compound; case; method; remark; result
hydroxylated (0001) surface of α-quartz SiO2 with 9.7 geminal Si-OH groups per nm²; etch step (*O)2SiCl2 + HF(g) → (*O)SiCl2F + *OH (HF breaking the Si-O back bond), 1.44 nm² surface cell; r2SCAN+rVV10; -; "length of the new Si-F bond in the product 1.59 Å; length of the new O-H bond in the product 0.97 Å"
amorphous Si3N4 surface bearing 4.3 fluorine atoms and 4.3 NH groups per square nanometer; etch step (*N)3SiF + COF2(g) → (*N)2SiF2 + *N(COF) (COF2 breaking the Si-N back bond), reacting Si: initial d(Si-F) = 1.58 Å, d(Si-N) = 1.73, 1.77, 1.80 Å, 1.77 Å bond broken, 1.16 nm² supercell; r2SCAN+rVV10; "its edge-sharing tetrahedra may be unusually reactive; one patch of a glass that a learned potential made; one site of one small amorphous model; the surface is metastable, as it has a lower form"; "length of the new Si-F bond in the product 1.57 Å; length of the new N-C bond in the product 1.36 Å"
Si(100) 2×1 with both atoms of every dimer bearing one H; etch step (*Si)2(*SiH)SiF + F2(g) → (*Si)2SiF2 + *SiHF (F2 breaking the Si-Si dimer bond), 1.18 nm² surface cell; r2SCAN+rVV10; -; "length of the new Si-F bond in the product (shorter of two) 1.59 Å; length of the new Si-F bond in the product (longer of two) 1.60 Å"